Within r2SCAN+rVV10, BaSr₂Zn₂Si₂ [R-3m] is found to have a magnetisation of 0.015 T and a spin polarisation at Fermi level of -11 %. A neutral missing Ru atom (V_Ru) in RuN₂ [Pnnm] (at the Ru-rich extreme) was studied in DFT-r2SCAN, where its defect formation energy equals 1.61 eV. Within DFT-r2SCAN, the (110) surface of Sr4Ca5 [I4/mmm] (ending in Sr2Ca over 3 Ca) is found to have a surface energy of 0.39 J/m2. Within DFT-r2SCAN, the (110) surface plane of Sc₃ZnN [Pm-3m] (terminated by a half-occupied layer of Sc, with ScZnN beneath) is found to have an outer atoms move out from slab middle (Sc) of -0.46 Å. Within r2SCAN+rVV10 with HSE06 band edges, a vanadium-for-In substitution in zinc blende InAs (at the defect's most favorable μ limit) is found to have a formation energy with Fermi level at valence band top (charge +2) of 1.86 eV, a formation energy with Fermi level at valence band top (charge 0) of 1.24 eV and a formation energy with Fermi level at valence band top (charge -1) of 2.30 eV. C on O's site next to interstitial F in bixbyite In2O3 [Ia-3] was studied in DFT-HSE06 (remark: C_O–F_i(+2) can rearrange into a lower defect; the host may rearrange around C_O(+4); F_i can rearrange into a lower defect), where its binding energy (positive if they attract) (C_O(+4) + F_i(-1) + e⁻ → C_O–F_i(+2)) equals 1.63 eV. The (10-2) surface plane of monoclinic MnSb₂S₄ (Sb-terminated, with S, S, S and S beneath) was studied in r2SCAN+rVV10, where its surface energy equals 0.37 J/m2. HgBeS₂ [I-42d] was studied in r2SCAN with HSE06 band edges, where its p type limit above valence band equals 0.08 eV and its n type limit below conduction band equals 0.49 eV.